Simulation summary

a Si dangling bond (backed by two Si and one O) near the interface of HfSiO4 on Si(001), 0.7 Å into the Si from interface 1, the upper (001) face of Si against HfSiO4, total charge +1, reaction: Si-H + H on an anion → bare Si + H2; HSE06 hybrid DFT (remark: one path at one site in one model; the reactants have a lower arrangement; this method missed its lab check); initial state (IS) energy with the noninteracting neutral dangling bond, H2 gas molecule and Si valence-band-edge hole as the reference -0.84 eV